Calculated properties

RPBE on rescaled r2SCAN geometries run on cubic Mo (No. 229), Si_Mo + C_i defect complex, 108-site supercell (remark: not checked against measurements; the interaction reaches far, so further shells and periodic images may matter; only an order of magnitude, with no vibrational entropy) finished: base-10 logarithm of the mass-action constant for pair formation at 100 °C (dilute solution, concentrations per host atom) = 8.1, base-10 logarithm of the mass-action constant for pair formation at 400 °C (dilute solution, concentrations per host atom) = 4.6
r²SCAN run on cubic Rh (No. 225), Ti_Rh + H_i defect complex, 108-site supercell (remark: not checked against measurements; only an order of magnitude, with no vibrational entropy) finished: base-10 logarithm of the mass-action constant for pair formation at 100 °C (dilute solution, concentrations per host atom) = 1.9, base-10 logarithm of the mass-action constant for pair formation at 400 °C (dilute solution, concentrations per host atom) = 1.8